Task: estimate the r²SCAN+D3(BJ) result for LaHBrI (space group P3m1).
Answer: E_f -1.85 eV/atom

Task: estimate the PET-OMat-S (machine-learned potential) result for Mg6FeCoC8 (space group P-1).
Answer: wavenumber of the lowest-lying optical phonon at the Brillouin zone centre (negative if imaginary) -93.55 cm^-1